According to DFT (PBEsol), Zr2TiAu(110) (P4/mmm) (6.6 Å thick film) has a surface energy of 1.76 J/m².
According to hybrid DFT (HSE06), YSO(110) (Cmce) (7.7 Å thick film) has a surface energy of 1.08 J/m².
According to DFT (PBEsol), La2PtGa(010) (P21/m) (13.0 Å thick film) has a surface energy of 1.00 J/m².
At the hybrid DFT (HSE06) level, W3MoCr2(110) (P4/mmm) (4.3 Å thick film) (remark: doubtful: it includes the strain energy of another functional's geometry) shows a surface energy of 3.50 J/m².
At the DFT (r2SCAN) level, beta1-K2UF6(10-10) (5.7 Å thick film) shows a surface energy of 0.40 J/m².
At the hybrid DFT (HSE06) level, Y2SnC(11-20) (P63/mmc) (9.0 Å thick film) (remark: doubtful: it includes the strain energy of another functional's geometry) shows a surface energy of 1.26 J/m².
At the r²SCAN+SOC level, TiSe(11-20) (P-6m2) (8.4 Å thick film) (remark: doubtful: it includes the strain energy of another functional's geometry) shows a surface energy of 1.26 J/m².
According to PET-OMat-S (machine-learned potential), RuCoAl(001) (Cmcm) (4.2 Å thick film) has a surface energy of 1.73 J/m².
According to hybrid DFT (HSE06), Cd3STe2(100) (Imm2) (11.1 Å thick film) has a surface energy of 0.25 J/m².
At the HISS level, V2Ru2Ga(001) (Cmcm) (8.3 Å thick film) (remark: doubtful: it includes the strain energy of another functional's geometry) shows a surface energy of 2.76 J/m².
According to r²SCAN+rVV10, InGa3Al2N6(10-10) (P31m) (9.6 Å thick film) has a surface energy of 2.37 J/m².
At the PET-OMat-S (machine-learned potential) level, the (100) surface of HfCo2Al5 (I4/mmm) (9.8 Å film) shows a surface energy of 1.91 J/m².
At the WC level, SC16 GaAs(001) (3.5 Å thick film) (remark: doubtful: it includes the strain energy of another functional's geometry) shows a surface energy of 0.39 J/m². Experiment gives GaAs (F-43m) a surface energy of 0.73 J/m² (single crystal, (110) face, indentation bend fracture).
According to optB86b-vdW, the (11-20) surface of KZnSb (P-6m2) (11.2 Å film) (remark: doubtful: it includes the strain energy of another functional's geometry) has a surface energy of 0.52 J/m².
At the hybrid DFT (HSE06) level, the (010) surface of MgCdZn2Se4 (Cm) (4.1 Å film) shows a surface energy of 0.29 J/m².
According to SevenNet-0 (machine-learned potential), Rh8Co(001) (I4/mmm) (5.6 Å thick film) (remark: not the ground state) has a surface energy of 1.93 J/m².
According to DFT (PBEsol), NaLuSe2(11-20) (R-3m) (10.0 Å thick film) has a surface energy of 0.81 J/m².
At the DFT (r2SCAN) level, the (11-20) surface of Sr3Ni3Ga4 (R3m) (5.1 Å film) shows a surface energy of 1.04 J/m².
According to DFT (PBEsol), the (100) surface of HfCoPt2 (I4/mmm) (3.9 Å film) has a surface energy of 2.50 J/m².
According to r²SCAN+SOC, Sc3SeS2(100) (Immm) (3.7 Å thick film) (remark: doubtful: it includes the strain energy of another functional's geometry) has a surface energy of 0.99 J/m².
According to DFT-LDA, In3Ga2P2As3(010) (Cm) (6.2 Å thick film) (remark: doubtful: it includes the strain energy of another functional's geometry) has a surface energy of 0.81 J/m².
At the hybrid DFT (HSE06) level, HfV2Ga4(101) (I4/mmm) (4.0 Å thick film) (remark: doubtful: it includes the strain energy of another functional's geometry) shows a surface energy of 1.59 J/m².
At the DFT-LDA level, the (101) surface of Y4ScS4 (I4/m) (9.1 Å film) (remark: doubtful: it includes the strain energy of another functional's geometry) shows a surface energy of 1.32 J/m².
According to DFT (PBEsol), the (0001) surface of VAu3 (P63/mmc) (6.9 Å film) (remark: not the ground state) has a surface energy of 1.28 J/m².
According to GAM, YbZnPb(10-10) (P63mc) (8.1 Å thick film) (remark: doubtful: it includes the strain energy of another functional's geometry) has a surface energy of 0.64 J/m².
According to DFT-LDA, the (010) surface of SnGeBi2Se5 (Cm) (8.7 Å film) (remark: doubtful: it includes the strain energy of another functional's geometry) has a surface energy of 0.31 J/m².
At the SevenNet-l3i5 (machine-learned potential) level, ScZr5N6(010) (C2/m) (9.6 Å thick film) shows a surface energy of 2.30 J/m².
According to DFT-LDA, Mo4Cr5(110) (I4/mmm) (6.3 Å thick film) (remark: doubtful: it includes the strain energy of another functional's geometry) has a surface energy of 3.31 J/m².
According to DFT (r2SCAN), the (001) surface of ScZr2Fe (Pnma) (8.5 Å film) has a surface energy of 1.72 J/m².
At the hybrid DFT (HSE06) level, the (0001) surface of Fe6Co (R-3m) (5.7 Å film) (remark: doubtful: it includes the strain energy of another functional's geometry) shows a surface energy of 2.51 J/m².
At the PET-MAD-S 1.6 (machine-learned potential) level, Ga2Al3As3Sb2(100) (I-4m2) (8.3 Å thick film) shows a surface energy of 0.67 J/m².
According to EAM (force field), Ta2Co3Cu3(010) (Cm) (9.0 Å thick film) has a surface energy of 2.04 J/m².